Q: What does HISS give for the Ta–H complex (Ta_Hf–H_i) in m-hafnium oxide (total magnetic moment 1 μB for q = -1 and 2 μB for q = -2, metastable configuration at q = -1) (remark: the pair isn't bound at some charges; the host also self-traps holes; such values missed their lab check)?
A: The vertical emission energy for radiative hole capture at charge state -2 is 5.00 eV.

Q: What does r2SCAN+rVV10 give for the reaction Sn-O + HF → Sn-F + H-O of one molecule with one Sn-O bond in ZnSnO3 in non-crystalline form (one Sn–O bond, d = 2.05 Å, picked to give a low TS energy, attacked Sn with CN(O) = 6, leaving O with CN(Sn) = 3, angles to the bond 109° and 144°, before the molecule approaches) (remark: a learned potential made the glass)?
A: The net Bader charge of the tin atom under attack is 2.55 e and the AIM charge on the departing oxygen atom is -1.30 e.

Task: estimate the rev-vdW-DF2 with HSE06 band edges result for I on Se's site in MgZnSe2 (P-4m2) (an ordered alloy, with the pure elements as reservoirs) (remark: not converged with the cell's size; not checked against measurements).
Answer: ΔH_f (E_F = E_VBM + E_g/2) 0.70 eV and stable charge state q at midgap E_F 1 e

Q: What does rev-vdW-DF2 give for atomic Cu adsorbed on Al-terminated θ-CuAl2(001) precovered with 19.2 H per nm² (1.46 nm² cell)?
A: The minimum adsorbate–surface Cu–Al distance is 2.47 Å and the shortest Cu(adsorbate)–Cu(surface) bond length is 2.52 Å.

Task: estimate the r2SCAN molecular dynamics result for the recoil ejection of H2O from the surface of initially bare amorphous InGaZnO4, then modified (added HF: 7.7 per nm²) (kick along the outward normal to the group H2O as a whole, which has 1 O-Zn bond to the surface and whose O lies 0.65 Å below the highest atom, 1.16 nm² cell at 0 K, one trajectory after a recoil of 1.765 eV) (remark: may be off, as the trajectory didn't conserve energy well; a learned potential made the glass).
Answer: height gain of the H2O after 13.3 fs 0.55 Å, height gain of the H2O after 26.8 fs 1.01 Å, height gain of the H2O after 44.8 fs 1.54 Å, height gain of the H2O after 64.3 fs 2.03 Å, height gain of the H2O after 85.3 fs 2.52 Å and height gain of the H2O after 109.3 fs 3.03 Å

Task: estimate the r2SCAN+rVV10 result for the InP(110) surface carrying 0.7 adsorbed oxygen atoms per nm², with no adsorbates beforehand (surface area of 1.47 nm² per cell) (remark: this coverage is unstable against its neighbours, or a lower structure was missed; this method missed its lab check on level shifts).
Answer: valence band edge of the top half of the slab, referenced to the vacuum level -5.56 eV and LUMO level of the upper half of the slab relative to vacuum -4.23 eV

Q: What does HSE06 give for the Ga–Hf complex (GaAl–HfAl) in aluminum nitride (charge 0, spin 1/2, about C1 symmetry, nucleus: Ga with 4 N at 1.93 to 1.95 Å, part of the defect, 3.14 Å from the atom with the most spin) (remark: rough, as it's sensitive to the k-mesh; the isotropic part lacks core polarization)?
A: The Fermi contact term for ⁶⁹Ga is -11.2 MHz and the axial hyperfine coupling constant b of ⁶⁹Ga (with A∥ = a + 2b) is -0.91 MHz.

Task: estimate the binary-encounter-Bethe (BEB) theory on G0W0 levels//ωB97X-D3(BJ) result for gaseous SbBr3 (name: antimony tribromide) (remark: this method missed its lab check).
Answer: peak electron-impact TICS 17.5 Å²